r²SCAN-D4//PBE0-D3(BJ) gives the gas-phase reaction La(iBu)3 → LaH(iBu)2 + Me2C=CH2 (remark: not checked against measurements) a heat of reaction at 298 K (ΔH, negative if exothermic) of 110.2 kJ mol⁻¹.
LAK on r²SCAN geometries predicts that an O atom (bonded to 2 In, 1 Ga and 1 Zn; to 1 In, 1 Ga and 1 Zn without the defect; 3.83 Å from the defect) at interstitial H (charge +1; as a hydroxyl; nearest metals Ga at 2.5 Å, Ga at 2.7 Å, In at 2.8 Å, Ga at 3.3 Å and Ga at 3.9 Å) in low-density non-crystalline InGaZnO4 (mass density 4.75 g/cm³) (remark: such values missed their lab check; a learned potential made the glass; includes a lasting rearrangement of the glass) has a ¹⁷O NMR quadrupolar coupling parameter C_Q of -2.64 MHz.
transition-state theory on optB88-vdW//r²SCAN+rVV10 (no better than guessing on published processes) predicts that the initial uptake of HfCl4 after the inhibitor pyridine (100 Pa; a full layer wherever it stays) on bare TiN(100) versus amorphous SiO2 with 4.1 OH per nm² (precursor at 10 Pa) (remark: r2SCAN+rVV10 missed its lab check on sticking probabilities; first steps on ideal surfaces, not a film's selectivity; one patch of a glass that a learned potential made; the slab has a lower form; this approach missed its lab check on selectivity; uptake on TiN(100) is rough) has a log10 of the uptake rate ratio, TiN(100) versus SiO2, 150 °C of -21.7.
transition-state theory on ωB97M-V//r²SCAN+rVV10 gives the ligand transfer F* + AlCl2(CH3) → Cl* + AlFCl(CH3), which hands Cl to a top Hf atom (originally bonded to 5 F and 1 O) on amorphous HfO2 with 6.7 F/nm² (1.19 nm² supercell) (remark: r2SCAN+rVV10 missed its lab check on barriers; a higher saddle may lie on the way; one patch of a glass that a learned potential made; the products lie above the transition state; the surface is metastable, as it has a lower form) a log10(k/s⁻¹) from the adsorbed state at 150 °C of 6.5, a log10(k/s⁻¹) from the adsorbed state at 250 °C of 7.6 and a log10(k/s⁻¹) from the adsorbed state at 350 °C of 8.4.
rev-vdW-DF2 predicts that adsorbed Al(CH3)2Cl on the aluminum-terminated (001) surface of θ-phase CuAl2 precovered by 21.9 copper atoms per square nanometer (supercell area of 1.46 nm²) (remark: the surface itself rearranges; the layer rearranges into a lower form than its reference; an adsorbed state may be short-lived; it may split as it lands; the layer has a lower arrangement that the search missed; the layer is metastable) has an adsorbate net charge from Bader charge analysis of 0.12 e, a ΔΦ (after minus before adsorption) of -0.19 eV and an upper end of the adsorbate's harmonic vibrational spectrum of 3017 cm⁻¹.
RPBE predicts that Ni2In3 (P-3m1) (remark: not checked against measurements) has a specific Sharvin conductance, (0001) plane of 0.410 ×10¹⁵ S/m², a specific Sharvin conductance, (10-10) plane of 0.531 ×10¹⁵ S/m², a specific Sharvin conductance, (11-20) plane of 0.518 ×10¹⁵ S/m², a specific Sharvin conductance, (10-11) plane of 0.508 ×10¹⁵ S/m² and an orientation-averaged ballistic conductance per unit area of 0.497 ×10¹⁵ S/m².
r²SCAN+rVV10 predicts that the reaction Si-O + H2 → Si-H + H-O of one molecule with one Si-O bond in bridged organosilica glass (SiCOH) with 25% CH2 and 75% O bridges (simulated as Si32C16O48H32) (at one 1.62 Å bond picked for a low product, with the attacked Si bonded to 4 O, and the leaving O to 2 Si at an angle of 162° to the bond, at the transition state) (remark: the glass is a bond-switching model) has a Bader effective charge of the Si being attacked of 3.21 e, a Bader charge on the leaving O atom of -1.53 e, a net atomic charge of the molecule's attacking H from Bader analysis of -0.58 e and a Bader charge on the transferred H atom of 0.54 e.
r²SCAN-D4//ωB97X-D3(BJ) gives the gas-phase dissociative ionization e⁻ + HfCl3(NHtBu) → HfCl3 + NHtBu⁺ (rearranged) + 2 e⁻ (remark: not checked against measurements) a thermochemical onset at 0 K of 9.40 eV.
ωB97M-V//ωB97X-D3(BJ) (ωB97X-V for some structures) gives the reactant complex of the gas-phase oxygen transfer Ru(PhEt) + N2O → RuO(PhEt) + N2 (triplet; PhEt: ethylbenzene) (remark: not checked against measurements) an enthalpy minus the summed enthalpies of the isolated reactants, all at 298 K of -80.2 kJ mol⁻¹.
PW6B95-D3(BJ)//ωB97X-D3(BJ) gives the pre-reactive complex in the gas-phase reaction of MoO2Br2 with Si(OH)(OSiH3)3 to give MoO(OSi(OSiH3)3)(OH)Br2 (singlet; second reactant: a molecular model of a lone silanol; surface modeled: silica) (remark: not checked against measurements) an enthalpy minus the summed enthalpies of the isolated reactants, all at 298 K of -45.0 kJ mol⁻¹.
r²SCAN on r²SCAN+rVV10 geometries predicts that an Al atom (bonded to 2 C and Cl, and to O of the surface) of intact adsorbed AlMe2Cl on low-cristobalite SiO2 (101) facet terminated by single silanols at 4.9/nm² (coverage 0.61 × 10¹⁴ cm⁻²) has a ground-state QTAIM charge of Al of 2.33 e, a final-state Bader charge of Al, including the core-hole charge of 2.45 e and a number of electrons gained by the adsorbate on core-hole formation from Bader analysis, which overestimates the charge transfer of 0.14.
rev-vdW-DF2 gives the reaction Ru(Cp)* + O* → Ru(cyclo[CCHCHCHCH])* + OH* on Ru(0001) a C-H bond length in the transition state (breaking bond) of 1.51 Å, a H-O separation at the saddle point for the nascent bond of 1.18 Å, an imaginary frequency of the transition state (magnitude, rigid slab) of 1276 cm⁻¹, a Q_ads^TS (Bader, net) of -0.73 e and a ZPE correction to the forward barrier of -0.18 eV.
PBEsol predicts that Pca2₁ Hf0.5Zr0.5O2 with 6.25% Al on cation sites, compensated by vacancies on 1.56% of O sites (Hf15Zr15Al2O63 SQS (one configuration), (111) film strained biaxially by 0%, collective polarization reversal, o-t-o path) (remark: the same calculation in r2SCAN+rVV10 missed its lab check; the tetragonal structure is distorted; real films switch at far lower fields) has an ideal coercive field from the steepest point of the switching energy profile, forward of 8.6 MV/cm and an intrinsic Ec from the steepest slope of the path (backward) of 7.6 MV/cm.
transition-state theory on PBE0-D3(BJ)//ωB97M-V with Lindemann falloff gives the gas-phase reaction Ni(EtCp)2 → NiH(EtCp) + cyclo[C(CHCH3)CHCHCHCH] (remark: the same calculation in ωB97M-V missed its lab check on main-group rates; the saddle lies below the separated products; a bond opens before this saddle, over an unknown barrier) an upper bound on the rate constant as log10(k/s⁻¹), 300 °C, 100 Pa N2 of -7.0.
r²SCAN with half a core hole gives an O atom (neighbours Zn at 1.93 Å (which has 4 O), Zn at 2.08 Å (4 O), In at 2.13 Å (4 O), In at 2.48 Å (6 O); 1.81 Å from the defect) at an O vacancy (charge +2; the missing O was bonded to 4 In; nearest metals In at 2.2 Å, In at 2.5 Å, In at 2.6 Å, In at 2.6 Å and Zn at 2.9 Å) in amorphous indium zinc oxide with an atomic In:Zn ratio of 1:3 (1 eV broadening, energies calibrated against the measured ZnO peak) (remark: not checked against measurements; a learned potential made the glass) an O K-edge absorption cross section at the 1st of 2 peaks of 1.21 Mb and a X-ray absorption cross-section σ at the 2nd of 2 O K-edge peaks of 0.43 Mb.
RPBE//rev-vdW-DF2 gives the reaction Ir(EtCp)(chd)(g) + 69/4 O2(g) → Ir(s) + 13 CO2(g) + 17/2 H2O(g) (chd: 1,3-cyclohexadiene) (remark: this method missed its lab check, putting depositions too far uphill) a reaction energy from total electronic energies of -71.07 eV, a ΔG at 200 °C with each gas at 1 bar of -72.64 eV, a ΔG at 300 °C with each gas at 1 bar of -73.06 eV and a ΔG at 400 °C with each gas at 1 bar of -73.48 eV.
r2SCAN predicts that the Cl_i defect in trinickel aluminide (Pm-3m, no. 221) (another low site, Cl next to 6 Ni, host Ni displaced off the lattice sites, 1.21 Å from the nearest ideal Ni site) (remark: run without spin, though r2SCAN would give the crystal moments) has a QTAIM atomic charge q(Cl) of -0.72 e and a QTAIM atomic basin volume of Cl of 12.2 Å³.
PBE0-D3(BJ)//ωB97X-D3(BJ) gives the gas-phase dissociative ionization e⁻ + Ge(OH)3 → Ge(OH)2⁺ + OH + 2 e⁻ (remark: not checked against measurements) a thermochemical onset at 0 K of 11.66 eV.
PBEsol predicts that moly disilicide (I4/mmm, no. 139) (C11b, tension ∥ [100] plus a constant hydrostatic stress σh = 2 GPa (tensile), other σij relaxed, σ and ε referenced to the state under σh alone) (remark: not checked against measurements; in r2SCAN an instability sets in before the peak) has an ideal tensile strength (first maximum of the true stress) of 35.7 GPa and an engineering strain at the peak of the tensile stress–strain curve of 15 %.
r2SCAN gives Ni vacancy in NiAl (Pm-3m) (remark: this method missed its lab check on diffusion in compounds) a migration barrier of 2.82 eV and an activation energy for diffusion (formation + migration), stoichiometric crystal at 300 °C of 3.51 eV.
RPBE on r²SCAN geometries gives the Sn_Si defect in pentatitanium trisilicide (P63/mcm, no. 193) (remark: not checked against measurements) an E_sol(Sn), μ_Sn = E_bulk(Sn), μ_Si = E_bulk(Si) of 1.50 eV.
HSE06 gives interstitial Si in monoclinic As2Se3 (P21/c) (remark: a further charge may be stable; a lower state may be missing; this method missed its lab check) a highest stable defect charge state of 2 e and a lowest value of q among the stable charge states of 0.00 e.
r²SCAN + Boltzmann transport with a constant relaxation time predicts that P1 Ru1 Sc1 (P-62m, no. 189) (at the r2SCAN equilibrium geometry) (remark: this method missed its lab check on Hall coefficients for a constant mean free path; so anisotropic that a polycrystal's value can lie far from the mean) has an ordinary Hall coefficient R0 at 295 K in a weak field parallel to a (negative for electron-like carriers) of 0.017 ×10⁻¹⁰ m³/C, an ordinary part of the weak-field Hall coefficient at 295 K for H//c (RH < 0 if electron-like) of 40.5 ×10⁻¹⁰ m³/C and a direction-averaged ordinary low-field Hall coefficient RH at 295 K (negative for electrons) of 13.5 ×10⁻¹⁰ m³/C.
PBE0-D3(BJ)//ωB97X-D3(BJ) predicts that OH⁻ formation from Ru(OH)2 by gas-phase DEA with loss of neutral Ru(OH) (remark: not checked against measurements) has a thermochemical onset at 0 K of 2.37 eV.
transition-state theory on rev-vdW-DF2//r²SCAN+rVV10 gives tetrakis(tert-butoxo)hafnium adsorbed on a full inhibitor layer of (dimethylamino)trimethylsilane (bound by SiMe3(NMe2) → SiC5H14N* + ½ H2; 2.0 per nm²), less one molecule per cell, on clean W(110) surface (surface cell area 1.48 nm², p = 10 Pa) (remark: not checked against measurements; with estimated vibrations) a log₁₀ of the equilibrium fractional surface coverage of the undissociated molecule at 250 °C, reactions excluded of -6.9.
PBEsol on HSE06 geometries gives the Cl_C defect in 3C-carborundum (F-43m, no. 216) (3C polytype, charge +2, spin 1/2, about Td symmetry, nucleus: Si with 3 C at 1.82 Å and 1 Cl at 2.31 Å, with the most spin, mean of 4 alike) (remark: the cell is far too small for this state; the isotropic part lacks core polarization) an isotropic HFCC of ²⁹Si of -11.4 MHz and a b(²⁹Si) (A∥ = a + 2b) of -6.27 MHz.
HSE06 gives the Sc_Si defect in β-trisilicon tetranitride (P63/m, no. 176) (lowest-energy configuration for each charge state) (remark: the supercell may bias an open shell's anisotropy; not checked against measurements) a formation energy relative to the unstrained crystal at -1.5% hydrostatic volume strain, defect charge 0 of 293 meV, a formation energy relative to the unstrained crystal at +1.5% hydrostatic volume strain, defect charge 0 of -292 meV, a strain-induced shift in formation energy under -2% in-plane biaxial strain on (001), charge state q = 0 of 581 meV, a strain-induced shift in formation energy under +2% in-plane biaxial strain on (001), charge state q = 0 of -678 meV, a change in defect formation energy at -1% strain under uniaxial stress along [100] for charge state 0, most favorable orientation of 40 meV and a change in defect formation energy at +1% strain under uniaxial stress along [100] for charge state 0, most favorable orientation of -161 meV.
r²SCAN on r²SCAN+rVV10 geometries gives a C atom (in C3H6O2; bonded to 2 O and C, and to Si of the surface) of reacted EtCOOH (inserted into a surface Si-Si bond) on OH/H-terminated Si(100)-(2×1) (one of each per dimer, all OH on the same side of the dimer row) (coverage 0.85 × 10¹⁴ cm⁻²) (remark: other products may be lower) a ground-state QTAIM charge of C of 0.46 e, a final-state Bader charge of C, including the core-hole charge of -0.25 e and a number of electrons gained by the adsorbate on core-hole formation from Bader analysis, which overestimates the charge transfer of 0.38.
r2SCAN gives an O atom (bonded to 2 In, 1 Ga and 1 Zn; 2.43 Å from the defect) at an O vacancy (charge +2; the missing O was bonded to 3 In and 1 Ga; nearest metals Ga at 2.1 Å, In at 2.3 Å, In at 2.4 Å, In at 2.8 Å and Zn at 2.9 Å) in amorphous indium gallium zinc oxide with an atomic ratio of In:Ga:Zn = 3:2:1 (remark: not checked against measurements; a learned potential made the glass; includes a lasting rearrangement of the glass; without the cell's charged background, about 0.2 eV higher per unit of positive charge; with the core hole its sign may differ) an O 1s XPS binding energy shift (initial-state approximation) referenced to the mean of all O sites in the defect-free film of 0.28 eV and an initial-state O 1s core-level binding energy shift relative to the same atom in the defect-free structure of 0.09 eV.
r²SCAN+rVV10 gives antipolar orthorhombic (Pbca) HfO2 with Ca on 3.12% of the cation sites and compensating vacancies on 1.56% of the O sites (clamped to the polar phase's (111) plane at +3% biaxial strain, in its own lowest orientation, one quasi-random Hf31CaO63 cell) an effective coordination number (ECN) of Ca of 6.2, a mean bond length of calcium atoms of 2.355 Å, an effective coordination number (ECN) of Hf of 6.6, a mean bond length of hafnium atoms of 2.146 Å, an effective coordination number (ECN) of O of 3.4 and a mean bond length of oxygen atoms of 2.148 Å.
HSE06 gives hexagonal wurtzite GaN with 2.08% anion-site As doping (variable-cell relaxation to zero stress, Ga48N47As supercell) (remark: not checked against measurements) a square of the thickness-mode electromechanical coupling factor kt of 1.4 %.
r²SCAN+rVV10 gives the reaction MoCl5 → MoCl4* + Cl* at a full inhibitor layer of acetylacetone (enol) (bound by Hacac + OH* → C5H7O2* + H2O; 3.0 per nm²), less one molecule per cell, on hydroxylated m-ZrO2(-111) surface (4.5 bridging OH/nm²) (surface cell area 1.33 nm²) (remark: not checked against measurements; the reference layer relaxed to a lower form) a reaction energy to the adsorbed products, relative to the separated reactants of -1.96 eV.